With mBEEF, we obtain for Nb2MoAs6 [C222] a DOS within ~0.2 eV of E_F of 0.423 states/eV per atom.
Calculations on Sr2Nb3O8 [C2/m] with DFT-LDA (remark: doubtful: it includes the strain energy of another functional's geometry) yield a ΔH_f of -3.13 eV per atom.
Calculations on C₆H₂₂F₄N₂Sn [P1̄] with r2SCAN+D3(BJ) yield a ΔH_f of -0.60 eV per atom.
Calculations on ordered Sn₀.₁₂₅Ge₀.₇₅Si₀.₁₂₅ [Amm2] with DFT (PBEsol) yield a Hill shear modulus of 42.26 GPa, a VRH Young's modulus of 104.1 GPa, a ν (Hill average) of 0.232, a H_V (empirical estimate) of 6.382 GPa, a polycrystalline longitudinal elastic wave velocity v_l of 4.888 km/s and a v_t (polycrystal) of 2.888 km/s.
With DFT (PBEsol), we obtain for the Zr-Co-Ni compound Zr₂Co₃Ni [R3̄m] ((101̄0) in-plane biaxial strain of +1.5%) a DOS within ~0.2 eV of E_F of 1.294 states/eV per atom, a strain energy per atom of 6.633 meV per atom and an avg. in-plane stress (+ = tension) of 5.116 GPa.
Calculations on palmierite-type strontium orthovanadate ((0001) biaxial strain, ε_∥ = +3%, ε_⊥ = 0) with DFT-LDA yield a m_h* (harmonic average over directions) of 2.207 mₑ.
As measured, unstrained ScF3 (Pm-3m) has a density of 2.5 g/cm³. Calculations on cubic scandium fluoride (under uniaxial strain of -2% in the [110] direction) with DFT (PBEsol) yield a ρ of 2.606 g/cm^3, an average distance from each atom to its closest neighbor of 2.010 Å, a min. Sc–1NN distance of 2.009 Å, a maximum distance from Sc to its first-shell neighbors of 2.014 Å and a mean ε_trans of 0.780 %.
With PET-OMat-S (machine-learned potential), we obtain for the Ti-Al compound TiAl₈ [I4/mmm] a ΔH_f of -0.11 eV per atom.
With r2SCAN meta-GGA, we obtain for the Pt-Ti compound PtTi [R3̄m] a ΔH_f of -0.61 eV per atom.
Calculations on PbS₃ (lead sulfide) [P2₁/m] (under 1.5 GPa pressure) with r2SCAN+rVV10 yield a strong-absorption onset (α = 10 μm⁻¹) of 1.118 eV, a reflectivity at 589 nm of 44.87 %, a n at 589 nm of 3.298, a 589 nm extinction coefficient of 2.335, a n at 193 nm of 1.684 and a 193 nm extinction coefficient of 1.728.
Calculations on LuVO₃ perovskite with PET-OMat-S (machine-learned potential) yield a mean atomic volume of 11.2 Å³ per atom.
With MVS, we obtain for Be₂CuScTe₄ (beryllium copper scandium telluride) [Aem2] (remark: doubtful) a m_h* (harmonic average over directions) of 1.073 mₑ.
With LAK, we obtain for Sc2FeZn4Ge2 [I4/mmm] (on the lattice of Sc2FeAl4Ge2) a DOS within ~0.2 eV of E_F of 0.382 states/eV per atom, a spin polarization around the Fermi energy of -18.87 % and a maximum atom-resolved spin moment of 2.714 μ_B.
Calculations on CaH₂S₂ [P3̄m1] with revPBE0 yield a calculated E_gap of 5.39 eV.
Calculations on beta′-TaRu (under uniaxial strain of -1.5% in the [001] direction) with HSE06 hybrid DFT yield a DOS within ~0.2 eV of E_F of 0.656 states/eV per atom and a mean Fermi speed of 7.636 10⁵ m/s.
Calculations on HfSHCl [R3m] with rVV10 yield a K_0 of 47 GPa.
Calculations on the Pd-Pt-Fe compound PdPtFe₆ [P6̄m2] with EAM (force field) yield an elastic stiffness constant C44 of 36.30 GPa, a ν (Hill average) of 0.378, a polycrystalline longitudinal elastic wave velocity v_l of 4.249 km/s, a v_t (polycrystal) of 1.879 km/s and a Debye temperature derived from elastic moduli of 274.4 K.
Calculations on Zr₃HfCN₃ [P4/mmm] with rVV10 yield a DOS within ~0.2 eV of E_F of 0.310 states/eV per atom.
Calculations on LiBiO3 [R3c] with DFT (PBEsol) yield a Debye temperature derived from elastic moduli of 432.2 K.
With PET-OMAD-S (machine-learned potential), we obtain for the Ta-Ru-Co compound TaRuCo₂ [P4/mmm] (under uniaxial strain of +2.4% in the [100] direction) (remark: without LO-TO splitting) a highest optical phonon frequency at Γ of 246 1/cm.
With rev-vdW-DF2, we obtain for Ge6SnSe8 [R-3] (+2.4% shear strain between [1-100] and [0001]) (remark: doubtful: the gap is so narrow that the bands may be inverted) a m_e* of 0.79 mₑ.
With r2SCAN+D3(BJ), we obtain for CH7Ga3O [P-1] (-2.4% biaxial strain in the (010) plane) (remark: doubtful) a m_e* of 3.54 mₑ.
Calculations on the Ag-Au-Al-In compound AgAu₂Al₃In [Amm2] (with the lattice vectors of AgCu₂Al₃In) with r2SCAN meta-GGA yield an average distance from each atom to its closest neighbor of 2.758 Å and a mean bond length between the Au site and its 12 nearest neighbours of 2.801 Å.
With PBEsol+D3(BJ), we obtain for bromosilane [Cmc2₁] a calculated minimum vertical band gap of 4.345 eV.